compound	symmetry	system	theory	remark	result
B-Nb2O5	C2/c	interstitial K	DD-RSH-CAM	a lower state may be missing; not converged with the cell's size; this method missed its lab check	transition level above valence band (+1/0) 4.44 eV; transition level below conduction band (+1/0) 0.38 eV
zircon-type ZrSiO$_4$	-	Zr-site Rh	r²SCAN with HSE06 band edges	less sure for a partly filled d or f shell; an unsure finite-size correction; the carriers may be the host's own; a charge may not be stable; the host's gap may be too narrow	transition level above valence band (-3/-4) 5.96 eV; transition level below conduction band (-3/-4) 0.49 eV
ordered Hf$_{0.5}$Zr$_{0.5}$O$_2$	Pc, #7	Hf-site Sc complexed with Zr-site Y, an ordered alloy, in its lowest form at each charge	DD-r²SCAN	the pair may not be bound; not checked against measurements	transition level above valence band (0/-2) 1.29 eV; pressure coefficient of the transition level's height above the valence band (0/-2) -8 meV/GPa; pressure coefficient of the transition level's depth below the conduction band (0/-2) 22 meV/GPa
diamond (carbon)	-	Co on a lattice site, net spin 0 μB at charge +1 and 1 μB at charge 0	DD-r²SCAN	-	transition level above valence band (+1/0) 1.99 eV; transition level below conduction band (+1/0) 3.59 eV
diamond cubic Si	Fd-3m	N on Si's site next to Se on Si's site, net spin 0 μB at charge +1 and 1 μB at charge 0	DD-r²SCAN	depends on the cell's size	transition level above valence band (+1/0) 1.00 eV; transition level below conduction band (+1/0) 0.15 eV
Al7BN8	Cm	Nb on Al's site, an ordered alloy, on the 4b site with 4 N neighbours at a mean 1.90 Å	DD-RSH-CAM	less sure for a partly filled d or f shell; a charge may not be stable; the carriers may be the host's own	transition level above valence band (-2/-3) 5.72 eV; transition level below conduction band (-2/-3) 0.18 eV; transition level above valence band (-3/-4) 5.85 eV; transition level below conduction band (-3/-4) 0.04 eV
m-hafnium dioxide	-	Hf-site Al complexed with Hf-site Ta, in its lowest form at each charge	r2SCAN	the pair may not be bound; its two charges lie on unlike sites or axes; not checked against measurements	transition level above valence band (-1/-2) 4.56 eV; pressure coefficient of the transition level's height above the valence band (-1/-2) 25 meV/GPa; pressure coefficient of the transition level's depth below the conduction band (-1/-2) -19 meV/GPa
luzonite Ga$_{0.75}$Al$_{0.25}$As	-	Ga-site vanadium, an ordered alloy	r²SCAN with HSE06 band edges	less sure for a partly filled d or f shell; this method missed its lab check	transition level above valence band (0/-1) 1.45 eV; transition level below conduction band (0/-1) 0.22 eV
ordered Mg$_{0.75}$Cd$_{0.25}$Te	P$\bar{4}$3m, #215	Te-site I, an ordered alloy	G0W0 from r²SCAN + r²SCAN+rVV10 relaxation energies	spin-orbit coupling matters here, and is left out; the host's gap may be too narrow; not converged with the cell's size; not checked against measurements	transition level above valence band (+1/-1) 2.94 eV
beta-Ga2O3	C2/m	C on O's site next to a vacancy of O, on the O site with 4 Ga neighbours at a mean 2.01 Å and the O site with 3 Ga neighbours at a mean 1.87 Å, net spin 1 μB at charge +3 and 0 μB at charge +2	r2SCAN	one charge is never the lowest (negative U); the pair isn't bound at some charges; this method missed its lab check	transition level above valence band (+3/+2) 0.37 eV; transition level below conduction band (+3/+2) 2.65 eV
2H-molybdenum diselenide	-	Mo-site Er	HSE06	the carriers may be the host's own; not checked against measurements; 4f levels left out	transition level above valence band (0/-1) 0.29 eV; transition level below conduction band (0/-1) 1.13 eV; transition level above valence band (-1/-2) 0.77 eV; transition level below conduction band (-1/-2) 0.65 eV
silicon carbodiimide nitride	Aea2, #41	Si-site Ir	G0W0 from r²SCAN + r²SCAN relaxation energies	spin-orbit coupling matters here, and is left out; less sure for a partly filled d or f shell; an unsure finite-size correction; the carriers may be the host's own; a charge may not be stable; the host's gap may be too narrow; not converged with the cell's size; not checked against measurements	transition level above valence band (-2/-3) 5.44 eV
sapphire (aluminium oxide)	-	interstitial Pt atom, net spin 1 μB at charge +1 and 0 μB at charge 0	HSE06	-	transition level above valence band (+1/0) 3.98 eV; transition level below conduction band (+1/0) 4.13 eV
hexagonal gallium(III) nitride	-	Ga-site Ge complexed with a Ga-site vacancy, net spin 2 μB at charge 0 and 1 μB at charge -1	r2SCAN	this method missed its lab check	transition level above valence band (0/-1) 1.00 eV; transition level below conduction band (0/-1) 1.36 eV
interstitial Ru in amorphous Ge$_2$As$_3$Se$_5$	-	mean over cells' lowest sites	r²SCAN+rVV10 on r²SCAN geometries	not checked against measurements; a learned potential made the glass; the guest binds to a flaw of the glass in some cells; charge or spin leaves the guest in some cells; a charge between them is left out, as it didn't stay on the guest; inside a band	transition level above valence band (+4/+2) -0.51 eV
β-silicon nitride	-	N-site O complexed with a N-site vacancy, on the N site with 3 Si neighbours at a mean 1.73 Å and the N site with 3 Si neighbours at a mean 1.74 Å, net spin 0 μB at charge +2 and 1 μB at charge +1, in a metastable form at charge +1	HISS	one charge is never the lowest (negative U); the pair isn't bound at some charges; this method missed its lab check	transition level above valence band (+2/+1) 3.65 eV; transition level below conduction band (+2/+1) 2.97 eV